Si5CGe4 [R3m], +2% uniaxial deformation along [0001] by r2SCAN -> lattice constant a 3.763 Å, lattice constant c 47.29 Å, density 3.805 g/cm³, mean distance to the nearest neighbour 2.253 Å, shortest distance from C to its first shell of neighbours 1.917 Å, longest distance from C to its first shell of neighbours 1.917 Å